Computed values

O_i defect in amorphous Ga-Zn oxide, cation ratio Ga:Zn = 1:5, at a site where it rests at charge 0 as a peroxide ion, with O bonded to Ga at 1.93 Å, Zn at 2.03 Å, Zn at 2.18 Å, and O bonded to Zn at 2.07 Å, Ga at 2.25 Å / HSE (remark: a learned potential made the glass; not checked against measurements, and a related check on crystals missed; a single hole may be bound too weakly; one site in one model; includes a lasting rearrangement of the glass) / effective correlation energy U -0.42 eV
Si vacancy near the Si$_{4}$O$_{5}$N$_{2}$/Si(001) interface, 3.3 Å into the Si from interface 2, at a site bonded to 4 Si / HISS (remark: one site in one model; includes a wider rearrangement of the stack; the carrier is trapped on other atoms nearby; its rebonding leaves an atom further out short of a bond; not converged with the cell's size; a broken-symmetry spin state; the same calculation in HSE06 missed its lab check) / effective correlation energy U (charge +1) 0.59 eV / effective correlation energy U (charge 0) 0.99 eV / effective correlation energy U (charge -1) 0.14 eV
O vacancy near the interface of SiO$_{2}$ on the polar faces of 4H-SiC, 1.7 Å into the amorphous SiO2 from interface 2, the C face, (000-1), of 4H-SiC against SiO2, at a site bonded to 2 Si / r²SCAN (remark: one site in one model; involves a charge that breaks a bond of the interface's own; the same calculation in HSE06 missed its lab check) / effective correlation energy U (charge 0) 1.60 eV / effective correlation energy U (charge -1) 1.06 eV
extra N atom at an interstitial site near the amorphous HfO$_{2}$/amorphous InGaZn$_{4}$O$_{7}$ interface, 0.6 Å into the amorphous HfO2 from interface 2, bonded to 3 O at charge +5, bonded to 1 Hf + 1 In + 1 O + 1 Zn at charge -1 / HISS (remark: one site in one model; includes a wider rearrangement of the stack; not converged with the cell's size; its depth differs with its charge; the same calculation in HSE06 missed its lab check) / effective correlation energy U (charge +4) 0.50 eV / effective correlation energy U (charge +3) 0.65 eV / effective correlation energy U (charge +2) 0.45 eV
Si vacancy near the SiO$_{2}$/Si(111) interface, 1.5 Å into the Si from interface 2, at a site bonded to 4 Si / TASK (remark: one site in one model; the defect moves or rebonds away from this site; includes a wider rearrangement of the stack; the carrier is trapped on other atoms nearby; the same calculation in HSE06 missed its lab check) / effective correlation energy U (charge 0) 1.37 eV
near-interface V_O, amorphous Al$_{2}$O$_{3}$ on 1L MoS$_{2}$, 4.8 Å into the amorphous Al2O3 from interface 2, at a site bonded to 3 Al / HSE06+D3(BJ) (remark: one site in one model; a lower structure may be missing; this method missed its lab check) / effective correlation energy U (charge +1) 0.05 eV
interstitial H near the interface of amorphous Al2O3 on ZnO(11-20), 1.9 Å into the amorphous Al2O3 from interface 1, bonded to 1 O at charge +1, bonded to 1 Al at charge -1 / r²SCAN (remark: one site in one model; the same calculation in HSE06 missed its lab check) / effective correlation energy U (charge 0) -3.46 eV
self-trapped holes (a peroxide at charge +2) in amorphous InGaZnO4 (cooled at 270 K/ps), on atoms within a few Å of an O site at the top of the valence band, originally bonded to Zn at 1.94 Å, Zn at 1.99 Å, Zn at 2.00 Å, In at 2.22 Å / HSE06 (relaxed in HSE06) (remark: a learned potential made the glass; not checked against measurements, and a related check on crystals missed; one site in one model; includes a lasting rearrangement of the glass) / effective correlation energy U -0.55 eV
O-site N near the a-Al$_{2}$O$_{3}$/a-InGaZn$_{4}$O$_{7}$ interface, 6.4 Å into the amorphous InGaZn4O7 from interface 1, at a site bonded to 1 Ga + 1 In + 2 Zn / TASK (remark: one site in one model; a nearby site is lower; a lower state of another sort isn't counted; includes a wider rearrangement of the stack; not converged with the cell's size; the same calculation in HSE06 missed its lab check) / effective correlation energy U (charge +4) -1.45 eV
interstitial O near the interface of monoclinic HfO2(001) on amorphous SiO2, 2.3 Å into the monoclinic HfO2 from interface 2, bonded to 3 Hf at charge 0, bonded to 3 Hf at charge -2 / HISS (remark: one site in one model; the defect moves or rebonds away from this site; its depth differs with its charge; the same calculation in HSE06 missed its lab check) / effective correlation energy U (charge -1) -0.44 eV
a Ge vacancy near the interface of SiO2 on Si0.75Ge0.25(001) strained to Si, 4.7 Å into the Si0.75Ge0.25 from interface 2, at a site bonded to 1 Ge + 3 Si / r²SCAN (remark: one site in one model; a nearby site is lower; a lower state of another sort isn't counted; the defect moves or rebonds away from this site; not converged with the cell's size; the same calculation in HSE06 missed its lab check) / effective correlation energy U (charge 0) 0.25 eV / effective correlation energy U (charge -1) 0.52 eV
near-interfacial V_O center in the SiO$_{2}$ (amorphous)/β-Ga$_{2}$O$_{3}$($\bar{2}$01) stack, 3.1 Å into the amorphous SiO2 from interface 2, at a site bonded to 2 Si / r²SCAN (remark: one site in one model; includes a wider rearrangement of the stack; its rebonding leaves an atom further out short of a bond; not converged with the cell's size; the same calculation in HSE06 missed its lab check) / effective correlation energy U (charge +1) -2.39 eV
a Ga vacancy near the interface of Al2SiO5 on GaN(0001), 1.5 Å into the GaN from interface 2, the N face, (000-1), of GaN against Al2SiO5, at a site bonded to 4 N / HISS (remark: one site in one model; the same calculation in HSE06 missed its lab check) / effective correlation energy U (charge -1) 0.65 eV
Al vacancy near the pseudomorphic Al$_{0.5}$Ga$_{0.5}$N/GaN(0001) interface, 4.1 Å into the Al0.5Ga0.5N from interface 1, the Ga face, (0001), of GaN against Al0.5Ga0.5N, at a site bonded to 4 N / HISS (remark: one site in one model; the defect moves or rebonds away from this site; not converged with the cell's size; a broken-symmetry spin state; the same calculation in HSE06 missed its lab check) / effective correlation energy U (charge +2) -0.90 eV
an Al vacancy near the interface of SiO2 on the polar faces of Al0.25Ga0.75N, 3.9 Å into the Al0.25Ga0.75N from interface 2, the N face, (000-1), of Al0.25Ga0.75N against SiO2, at a site bonded to 4 N / TASK (remark: one site in one model; not converged with the cell's size; an unsure charge correction; the same calculation in HSE06 missed its lab check) / effective correlation energy U (charge -2) 0.51 eV
Hf-site In near the a-HfO$_{2}$/a-In$_{3}$GaZn$_{2}$O$_{8}$ interface, 2.1 Å into the amorphous HfO2 from interface 2, at a site bonded to 7 O / HISS (remark: one site in one model; involves a charge at which the stack's own anions bond to each other; the same calculation in HSE06 missed its lab check) / effective correlation energy U (charge 0) -1.21 eV